Q: What does HSE give for AgCuHgSnTe4 (I-4)?
A: The calculated energy band gap is 0.29 eV.

Q: What does HSE give for CsAgCdTe2 (I-4m2)?
A: The calculated energy band gap is 1.86 eV.

Q: What does HSE give for SrFeN2 (P-1)?
A: The calculated energy band gap is 1.02 eV.

Task: estimate the HSE result for Cs2CuNi3F12 (R-3m).
Answer: calculated energy band gap 0.00 eV

Task: estimate the r²SCAN result for Na3Sc2AlO6 (C2/m).
Answer: calculated energy band gap 4.87 eV

Task: estimate the HSE result for ThRu2Si2 (I4/mmm).
Answer: calculated energy band gap 0.00 eV

Task: estimate the r²SCAN result for LiDySe2 (R-3m) (remark: 4f levels left out).
Answer: calculated energy band gap 1.95 eV

Task: estimate the HSE result for Sr3Sn2MoO9 (C2/m).
Answer: calculated energy band gap 1.83 eV

Task: estimate the HSE result for Na2BaU2O7 (I4/mmm).
Answer: calculated energy band gap 3.80 eV

Task: estimate the HSE result for LaHBr2 (P63/mmc).
Answer: calculated energy band gap 4.90 eV

Q: What does r²SCAN give for HfCu12 (I4/mmm)?
A: The calculated energy band gap is 0.00 eV.

Task: estimate the HSE result for SrRu2Ga2C (P4/mmm).
Answer: calculated energy band gap 0.00 eV

Task: estimate the HSE result for Bi2ZnTiO6 (bismuth zinc titanate) (Amm2).
Answer: calculated energy band gap 3.89 eV

Task: estimate the HSE result for Mn(SO4)(OH)·2H2O (P21/c).
Answer: calculated energy band gap 2.49 eV

Task: estimate the HSE result for K3CmSi2O7 (P63/mmc).
Answer: calculated energy band gap 4.60 eV

Q: What does HSE give for La2AlCrO6 (C2/m)?
A: The calculated energy band gap is 4.48 eV.